Task: estimate the PBEsol result for HfZr3S6Se2 (R-3m, rhombohedral).
Answer: VRH shear modulus G 27.21 GPa, VRH-averaged elastic modulus E 66.98 GPa, elastic constant C11 77.30 GPa, elastic constant C12 22.07 GPa, elastic constant C13 20.72 GPa and elastic constant C33 92.59 GPa

Task: estimate the PET-OMat-S (machine-learned potential) result for Ag4CuIn3 (P2/m, monoclinic).
Answer: VRH shear modulus G 8.72 GPa, VRH-averaged elastic modulus E 25.05 GPa, Poisson's ratio (Voigt–Reuss–Hill average) 0.436, speed of sound (longitudinal, polycrystalline) 2.917 km/s, aggregate shear-wave velocity V_S 0.985 km/s and elastic-constant Debye temperature T_D 124.2 K

Task: estimate the MACE-MPA-0 (machine-learned potential) result for Zr2AlB (R-3m, rhombohedral).
Answer: VRH shear modulus G 44.32 GPa, VRH-averaged elastic modulus E 117.0 GPa, elastic constant C11 182.0 GPa, elastic constant C12 77.16 GPa, elastic constant C13 78.86 GPa and elastic constant C33 144.2 GPa

Q: What does PET-OMat-S (machine-learned potential) give for MnPdS2 (R-3m, rhombohedral)?
A: The VRH shear modulus G is 39.46 GPa, the VRH-averaged elastic modulus E is 103.7 GPa, the elastic constant C11 is 119.7 GPa, the elastic constant C12 is 34.97 GPa, the elastic constant C13 is 78.06 GPa and the elastic constant C33 is 351.1 GPa.

Q: What does PET-OMat-S (machine-learned potential) give for Ti2Sb2TeSe (Imm2, orthorhombic)?
A: The VRH shear modulus G is 24.61 GPa, the VRH-averaged elastic modulus E is 66.01 GPa, the Poisson's ratio (Voigt–Reuss–Hill average) is 0.341, the speed of sound (longitudinal, polycrystalline) is 3.888 km/s, the aggregate shear-wave velocity V_S is 1.908 km/s and the elastic-constant Debye temperature T_D is 226.5 K.

Q: What does PET-OMat-S (machine-learned potential) give for Fe2GaC (P-6m2, hexagonal)?
A: The VRH shear modulus G is 77.78 GPa, the VRH-averaged elastic modulus E is 201.7 GPa, the Poisson's ratio (Voigt–Reuss–Hill average) is 0.297, the speed of sound (longitudinal, polycrystalline) is 5.989 km/s, the aggregate shear-wave velocity V_S is 3.221 km/s and the elastic-constant Debye temperature T_D is 485.7 K.

Q: What does PBEsol give for V4C2InSn (P-6m2)?
A: The VRH shear modulus G is 101.7 GPa, the VRH-averaged elastic modulus E is 254.6 GPa, the elastic constant C11 is 299.2 GPa, the elastic constant C12 is 94.19 GPa, the elastic constant C13 is 114.2 GPa and the elastic constant C33 is 290.2 GPa.

Q: What does PBEsol give for HgZnTe2 (P63mc, hexagonal)?
A: The VRH shear modulus G is 16.90 GPa, the VRH-averaged elastic modulus E is 45.01 GPa, the elastic constant C11 is 66.59 GPa, the elastic constant C12 is 35.61 GPa, the elastic constant C13 is 29.05 GPa and the elastic constant C33 is 80.40 GPa.